Calculated properties

| Crystal | Theory | Remark | Energy of the broken-symmetry singlet relative to the triplet [kJ/mol] |
|---|---|---|---|
| gaseous MoEt4 | ωB97M-V//PBE0-D3(BJ) | - | 38.3 |
| gaseous ReF5 | PBE0-D3(BJ) | - | 35.7 |
| gaseous NiCl2(OH2) | r2SCAN-D4//PBE0-D3(BJ) | - | 59.2 |
| gaseous [Mo(NMe2)5]2 | PBE0-D3(BJ) | a ground state's spin is unsure | 0.0 |
| gaseous NiCl2 | r2SCAN-D4//PBE0-D3(BJ) | - | 55.9 |
| gaseous RuF6 | ωB97M-V//PBE0-D3(BJ) | - | 28.8 |
| gaseous MoO2 | PBE0-D3(BJ) | - | 24.5 |
| gaseous ZrBr2 | r2SCAN-D4//PBE0-D3(BJ) | a ground state's spin is unsure | 16.7 |
| gaseous CrCl4 | ωB97M(2)//PBE0-D3(BJ) | - | 45.7 |
| gaseous WHCl3 | ωB97M-V//PBE0-D3(BJ) | - | 34.2 |
| gaseous IrBr | ωB97M-V//PBE0-D3(BJ) | spin-orbit coupling is treated only roughly | 34.6 |
| gaseous RhF | PBE0-D3(BJ) | spin-orbit coupling is treated only roughly | 19.2 |
| gaseous PtF6 | PBE0-D3(BJ) | spin-orbit coupling is treated only roughly | 16.8 |
| gaseous NiO | ωB97M(2)//PBE0-D3(BJ) | - | 64.4 |